DFT results

LDA on r2SCAN+rVV10 geometries run on Pca2_1 HfO2 (001) slab in vacuum (6 cation layers), Ps along c, 1 × (F⁻ on the + face, H⁺ on the − face) adsorbed per cell of area 26 Å² (remark: not checked against measurements; sensitive to the arrangement of H) finished: vacuum level at the polarization's positive face minus that at its negative face = -0.05 eV